indium gallium zinc oxide (P2/m, monoclinic), Si-for-Ga substitution adjacent to a vacancy on the In sublattice, Ga and Zn ordered in rows, charge -1, spin 1/2, on the In site with 6 O at a mean 2.19 Å, about C1 symmetry, nucleus: Ga with 5 O at 1.87 to 2.15 Å, 4.79 Å from the atom with the most spin | HSE (remark: the sign means little, as η is near 1) | ⁶⁹Ga nuclear quadrupole coupling eQV_zz/h -7.59 MHz | asymmetry parameter of the electric-field-gradient (EFG) tensor 0.95
non-crystalline In–Ga–Zn oxide with [In]:[Ga]:[Zn] = 10:1:1, O atom (bonded to 3 In; 3.72 Å from the defect) at an O vacancy (charge +2; the missing O was bonded to 3 In; nearest metals In at 1.7 Å, In at 2.3 Å, In at 2.4 Å, In at 3.1 Å and In at 3.3 Å) | r²SCAN (remark: not checked against measurements; a learned potential made the glass; includes a lasting rearrangement of the glass; without the cell's charged background, about 0.2 eV higher per unit of positive charge; with the core hole its sign may differ) | O 1s binding energy shift in the initial-state approximation, relative to the O mean in the pristine film -0.41 eV | initial-state O 1s core-level binding energy shift relative to the same atom in the defect-free structure -0.04 eV